Computed values

PET-OMat-S (machine-learned potential) predicts that Ti$_4$C$_2$SSe [P$\bar{6}$m2, hexagonal] has a formation energy of -1.2 eV/atom. DFT (LDA) predicts that the V-Ir-In compound VIr$_3$In$_2$ [P4/mmm, tetragonal] (remark: doubtful: it includes the strain energy of another functional's geometry) has a formation energy of -0.2 eV/atom. DFT-HSE06 predicts that Y$_4$SbBi$_3$ [P2/c, monoclinic] has a formation energy of -1.2 eV/atom. PET-OMat-S (machine-learned potential) predicts that TiVWCo9 [R3m] has a formation energy of -0.2 eV/atom. DFT-PBEsol predicts that Si$_8$GeCSn$_6$ [Cm, monoclinic] has a formation energy of 0.3 eV/atom. r2SCAN+D3(BJ) predicts that a 2D form of hafnium niobium telluride (Hf$_2$NbTe$_2$) [I4/mmm, tetragonal] (1 monolayer) has a formation energy of -0.6 eV/atom. MS0 gives barium vanadium oxide (Ba$_2$VO$_4$) [I4/mmm, tetragonal] (remark: doubtful: it includes the strain energy of another functional's geometry) a formation energy of -3.0 eV/atom. rVV10 gives LiCdPSe$_4$ [I$\bar{4}$, tetragonal] (remark: doubtful: it includes the strain energy of another functional's geometry) a formation energy of -0.4 eV/atom. WC predicts that LiNbO3-type TiNiO$_3$ (remark: not the ground state; doubtful: it includes the strain energy of another functional's geometry) has a formation energy of -2.2 eV/atom. Experiment gives TiNiO3 (R-3) a formation enthalpy of -1202.4 kJ/mol (298 K). MACE-MPA-0 (machine-learned potential) gives Ni5Ru3Si12 [C222] a formation energy of -0.3 eV/atom. DFT-HSE06 predicts that MgZr3 [Pmmn] (remark: doubtful: it includes the strain energy of another functional's geometry) has a formation energy of 0.1 eV/atom. PET-MAD-S 1.6 (machine-learned potential) gives Fr3RbCuAg3 [Fmmm] a formation energy of 0.3 eV/atom. TM gives titanium aluminum antimonide (Ti$_4$AlSb) [C2/m, monoclinic] (remark: doubtful: it includes the strain energy of another functional's geometry) a formation energy of -0.4 eV/atom. DFT-r2SCAN gives a 2D form of Y$_2$GeCl$_2$ [R$\bar{3}$m, rhombohedral] (1 monolayer) (remark: doubtful: it includes the strain energy of another functional's geometry) a formation energy of -1.9 eV/atom. DFT-HSE06 predicts that Rb$_2$VF$_2$Cl$_4$ [C2/m, monoclinic] has a formation energy of -2.3 eV/atom. DFT-r2SCAN predicts that titanium vanadium carbide (Ti$_2$VC$_3$) [I4/mmm, tetragonal] has a formation energy of -0.9 eV/atom.